DFT results

freestanding rutile-type TiO₂ (P42/mnm) nanosheet with (110) faces and a thickness of 6 cation layers, 2×1 cell, bare, doped with 1 Zr for Ti per 38 Å² cell, dopants in the second cation layer
functional: r²SCAN+rVV10
remark: this method missed its lab check
segregation energy from the film's middle (negative if favorable): -0.048 eV per Zr